Calculated properties

crystal & space group & system & functional & result \\
\hline
SrV2O5 & Pmmn & u: 5.8, j: 0.1, double counting: following, kelvin: 600 & r²SCAN+DMFT at 600 K with U = 5.8 eV and J = 0.1 eV & minimum of the magnetic-ion character at the VBM and at the CBM (DMFT, 0 if gapless or if the gap is set by a wide band) 86 % \\
NaCo2In9 & P6/mmm & - & r²SCAN+rVV10 & average volume per atom 23 A^3/atom \\